First-principles data

ωB97X-D3(BJ) predicts that gaseous SeMe(tBu)⁺ (doublet, cation of: (tert-butyl)(methyl)selenium) has a shortest Se-C distance (center to ligand) of 1.908 Å, a longest Se-C distance (center to ligand) of 1.972 Å and a C-Se-C angle of 103 degrees.